DFT results

Q: What does Stillinger-Weber (force field) give for the zinc cadmium selenide ZnCd2Se3 in P3m1, No. 156 (under uniaxial strain of -3% in the [0001] direction, other dimensions fixed)?
A: The energy relative to the unstrained cell is 7.464 meV/atom and the uniaxial stress, positive in tension is -3.200 GPa.

Q: What does LDA give for ordered Mg0.4Zn0.6Se0.8Te0.2 in R3m, No. 160 (under uniaxial strain of -3.6% in the [1-100] direction, other dimensions fixed)?
A: The energy relative to the unstrained cell is 9.352 meV/atom and the uniaxial stress, positive in tension is -3.474 GPa.

Task: estimate the r²SCAN result for Mg2SiO4 in Cmc21 (-1.2% biaxial strain in the (001) plane).
Answer: energy relative to the unstrained cell 3.221 meV/atom and mean in-plane stress, positive in tension -5.088 GPa

Q: What does PET-OMat-S (machine-learned potential) give for the zirconium ruthenium silicide Zr2RuSi2 in Immm, No. 71 (uniaxial strain ∥ [001]: +0.5%)?
A: The energy relative to the unstrained cell is 0.332 meV/atom and the uniaxial stress, positive in tension is 1.266 GPa.

Task: estimate the r2SCAN+SOC result for ordered In0.6Al0.4As0.6Sb0.4 in R3m, No. 160 (+3% isotropic strain within the (10-10) plane).
Answer: energy relative to the unstrained cell 16.70 meV/atom and mean in-plane stress, positive in tension 3.006 GPa

Task: estimate the PBEsol result for Cu2S3SeSiSr in P1, No. 1 (-0.8% isotropic strain within the (001) plane).
Answer: energy relative to the unstrained cell 1.081 meV/atom and mean in-plane stress, positive in tension -1.050 GPa

Task: estimate the PBEsol result for Fr2ZnF5 in P4/mmm (+2% uniaxial strain along [110], other dimensions held).
Answer: energy relative to the unstrained cell 0.741 meV/atom and uniaxial stress, positive in tension 0.522 GPa

Q: What does CHGNet 0.3.0+D3(BJ) (machine-learned potential) give for davemaoite (CaO3Si) in Pm-3m, No. 221 (+1.5% isotropic strain within the (110) plane)?
A: The energy relative to the unstrained cell is 6.066 meV/atom and the mean in-plane stress, positive in tension is 6.416 GPa.

Q: What does HSE06 give for BaGa intermetallic in R-3m, No. 166 (under uniaxial strain of +3% in the [11-20] direction, other dimensions fixed)?
A: The energy relative to the unstrained cell is 5.136 meV/atom and the uniaxial stress, positive in tension is 1.577 GPa.

Q: What does r²SCAN give for fergusonite LaNbO4 in C2/c, No. 15 (uniaxial strain ∥ [001]: +1.6%)?
A: The energy relative to the unstrained cell is 0.372 meV/atom and the uniaxial stress, positive in tension is 0.324 GPa.

Q: What does r²SCAN give for Ca2Ta2O7 in Fd-3m (-4.5% uniaxial strain along [111])?
A: The energy relative to the unstrained cell is 24.12 meV/atom and the uniaxial stress, positive in tension is -13.22 GPa.

Q: What does LDA give for GeIn2MgN4 in I-42m, No. 121 (-1% isotropic strain within the (100) plane)?
A: The energy relative to the unstrained cell is 1.668 meV/atom and the mean in-plane stress, positive in tension is -1.913 GPa.

Task: estimate the PBEsol result for C2HfSi in Pmc21, No. 26 (-1.2% isotropic strain within the (001) plane).
Answer: energy relative to the unstrained cell 4.010 meV/atom and mean in-plane stress, positive in tension -4.207 GPa

Task: estimate the PET-OMat-S (machine-learned potential) result for ordered Sn0.25Ge0.125Si0.625 in P3m1, No. 156 (+1.6% isotropic strain within the (0001) plane).
Answer: energy relative to the unstrained cell 5.566 meV/atom and mean in-plane stress, positive in tension 2.222 GPa

Task: estimate the PBEsol result for ordered SnS1.5Se0.5 in Ima2, No. 46 (-1% isotropic strain within the (001) plane).
Answer: energy relative to the unstrained cell 1.315 meV/atom and mean in-plane stress, positive in tension -0.894 GPa

Q: What does PET-MAD-S 1.6 (machine-learned potential) give for ordered Ga0.25Al0.75N in C2/m, No. 12 (-1.5% isotropic strain within the (001) plane)?
A: The energy relative to the unstrained cell is 6.363 meV/atom and the mean in-plane stress, positive in tension is -8.252 GPa.